Simulation summary

DFT-r2SCAN gives the GeSnSSe(11-20) surface in R3m (d_slab = 8.0 Å) a surface formation energy of 0.2 J/m2.
DFT-PBEsol predicts that a film with its surfaces parallel to the (001) planes of WSi2 (≈12 Å thick, Si → Ge substitution at the outermost Si sites) has an E_vac − EF of 4.5 eV.
PBE+D3(BJ) predicts that a 2D form of In5GaSe6 in Cm (number of layers: 1) has a formation enthalpy of -0.4 eV/atom.
DFT (LDA) predicts that a sheet of GeTiO3 in R-3 (2 layers) has a calculated band gap of 1.4 eV.
DFT-PBEsol gives the (110) surface of anatase (TiO2) (d_slab = 12.0 Å) a surface formation energy of 1.2 J/m2. Experiment gives TiO2 (anatase, I41/amd) a mean surface energy of 0.74 J/m² (anhydrous surface).
DFT-PBEsol gives Ga substituting for Si (next to 3 Mo, 5 Si and 2 W) in WMoSi4 in Imma (1/24 substitution) an energy of substitution of 0.6 eV.
PW91 predicts that the Al2NP(11-20) surface in P3m1 (d_slab = 5.2 Å) (remark: doubtful: it includes the strain energy of another functional's geometry) has a surface formation energy of 0.8 J/m2.
DFT-PBEsol predicts that a neutral As vacancy in CrZn3As2Cl2 in Cmm2 (32-atom cell) has a mean radial displacement of the defect's first coordination shell (positive outward) of -0.129 Å and a largest displacement of a host atom of 0.752 Å.
DFT (LDA) gives a neutral Se-site vacancy (site 2 of 3) in Sn4S5Se3 in Cm (vs. pure elements, 24 atoms/cell) (remark: doubtful: it includes the strain energy of another functional's geometry) a formation enthalpy of 1.4 eV.
MACE-MPA-0 (machine-learned potential) gives Ti3NbCN3 in R3m a V/N of 10 A^3/atom.
DFT-PBEsol gives the (100) surface of Cs2CuNbSe4 in Fddd (5.7 Å film) an electron affinity χ of 3.7 eV.
DFT-PBEsol predicts that a 2D form of Hf2Sn2Te3SSe4 (remark: doubtful) has an E_vac − EF of 5.6 eV.
DFT-PBE predicts that a neutral Te antisite on the Se site in SnGeSeTe in R3m (28-atom supercell) has a mean radial displacement of the defect's first coordination shell (positive outward) of 0.079 Å and a largest displacement of a host atom of 0.129 Å.
DFT-PBE gives the HfZrN2(11-20) surface in P-6m2 (d_slab = 6.3 Å) a surface formation energy of 2.4 J/m2.
DFT-PBE predicts that Sn7Ge in P-43m has an electronic density of states near the Fermi level (within about 0.4 eV) of 0.119 states/eV per atom, a G_Hill of 21.41 GPa, a Young's modulus (Voigt–Reuss–Hill average) of 54.02 GPa, a ΔE_mix vs. Fd-3m Ge and Fd-3m Sn of 20.75 meV/atom, a Poisson's ratio (Voigt–Reuss–Hill average) of 0.262 and a HV (empirical estimate) of 3.233 GPa.
DFT-PBE predicts that the RuRhCo2(110) surface in P4/mmm (d_slab = 3.7 Å) has an E_vac − EF of 4.7 eV.
DFT-r2SCAN predicts that Al2Rh in P4/mmm has an electronic density of states near the Fermi level (within about 0.4 eV) of 0.342 states/eV per atom.
DFT-PBE predicts that a neutral Mn-site vacancy in CuAu-I-type PtMn (32-atom supercell) has a mean radial displacement of the defect's first coordination shell (positive outward) of -0.024 Å and a largest displacement of a host atom of 0.049 Å.
SCAN gives the (001) surface of BaSi in Cmcm (10.4 Å film) a calculated band gap of 0.0 eV.
HSE06@PBE gives the Al2CO(11-20) surface in P-6m2 (d_slab = 3.4 Å) a VBM depth below vacuum of 6.1 eV.
DFT (LDA) predicts that CdZn3S2O2 in Amm2 has a highest Gamma-point phonon wavenumber of the calculated cell of 536.5 cm⁻¹.
DFT-PBE predicts that a neutral Al antisite on the In site (site 3 of 3) in ScIn3Al2N6 in Cm (vs. pure elements, 36 atoms/cell) (remark: doubtful: it includes the strain energy of another functional's geometry) has a formation enthalpy of -2.9 eV.
vdW-DF-C09 gives the (001) surface of galena (PbS) in Fm-3m (8.9 Å film) (remark: doubtful: it includes the strain energy of another functional's geometry) a surface formation energy of 0.5 J/m2.
mBJ gives MgSn4Se3Te2 in Cm a hole effective mass (harmonic mean over directions) of 0.135 mₑ.
DFT-PBEsol predicts that a neutral native La interstitial in LaPt2Si2 in I4/mmm (25-atom supercell) has a largest displacement of a host atom of 1.564 Å.
DFT-PBEsol gives the α-Ta2C(11-20) surface in P-3m1 (d_slab = 7.7 Å) an electronic density of states near the Fermi level (within about 0.2 eV) of 0.635 states/eV per atom.
DFT-PBE predicts that MoMn in Cmmm has a cell parameter a of 3.122 Å, a b lattice parameter of 4.279 Å, a unit-cell parameter c of 4.124 Å, a crystal density of 9.097 g/cc, an average nearest-neighbour interatomic distance of 2.586 Å and a shortest interatomic distance of 2.586 Å.
HSE06@PBE predicts that the ZnWO4(001) surface in P2/c (d_slab = 7.5 Å) has a calculated direct band gap of 4.826 eV.
DFT-PBE predicts that P substituting for Te in KBiTe2 in R-3m (under -0.8% of biaxial strain in the (0001) plane, 1 in 14) (remark: doubtful) has a net spin magnetic moment per cell of 0.964 μB.
vdW-DF2 predicts that a neutral Ga antisite on the In site in GaInO3 in R32 (40-atom supercell) has a calculated largest spacing between adjacent energy levels near the Fermi level of 1.560 eV and a calculated HOMO-LUMO gap of 1.560 eV. In the lab, undoped GaInO3 (β-Ga2O3 type, C2/m) shows a band gap of 3.3 eV (approximate).
SCAN gives the (11-20) surface of Sc3AlN4 in R-3m (7.8 Å film) an electron affinity χ of 2.9 eV.
HSEsol gives Sc4InN5 in C2/m a calculated direct band gap of 2.329 eV.